Calculated properties

An O atom (bonded to 1 In and 2 Ga; 3.15 Å from the defect) at an O vacancy holding one H (charge +1; as H on metal; the missing O was bonded to 2 Ga and 1 Zn; nearest metals Ga at 1.7 Å, Zn at 1.8 Å, Ga at 2.1 Å, Zn at 3.6 Å and In at 3.6 Å) in melt-quenched amorphous InGaZnO₄ (quench rate 3 K/ps) was studied in r2SCAN meta-GGA (remark: not checked against measurements; a learned potential made the glass; includes a lasting rearrangement of the glass; without the cell's charged background, about 0.2 eV higher per unit of positive charge; with the core hole its sign may differ), where its initial-state ΔBE(O 1s) vs. the O mean in the defect-free film equals 0.10 eV and its initial-state chemical shift of the O 1s XPS binding energy from the same atom's defect-free value equals -0.01 eV. Within HISS, the Pt interstitial in alpha-quartz silicon(IV) oxide (total spin moment of 1 μB in the -1 charge state and 0 μB in the -2 charge state, with a metastable structure in the -1 charge state) (remark: one charge is never the lowest (negative U); such barriers missed their lab check, and real ones can be far lower) is found to have a classical barrier for electron capture at charge state -1 (configuration-coordinate diagram) of 2.15 eV and a Marcus-theory energy barrier to electron capture, initial charge -1 of 1.73 eV. the reaction Ru(MeCp)2* → Ru(cyclo[C(CH2)CHCHCHCH])(MeCp)* + H* on Ru(0001) was studied in r2SCAN+rVV10//rev-vdW-DF2 (remark: the same calculation in rev-vdW-DF2 missed its lab check), where its activation energy (Ea) relative to the adsorbed reactant state equals 0.41 eV and its apparent activation energy relative to the gas-phase reactant equals -1.23 eV.